DFT results

Fe₄RuSi₇ (I4/mmm, no. 139) (intermediate defect pair) was studied in r2SCAN, where its shortest distance between the two Ru atoms equals 3.295 Å.
Cd₅RuTe₆ (P1, no. 1) (near configuration) was studied in PBEsol, where its shortest distance between the two Ru atoms equals 2.879 Å.
Sc₇RuN₈ (Fmmm, no. 69) (near configuration) was studied in r2SCAN, where its shortest distance between the two Ru atoms equals 3.088 Å.
Ti₆RuSi₁₁ (P1, no. 1) (near configuration) was studied in r2SCAN, where its shortest distance between the two Ru atoms equals 2.726 Å.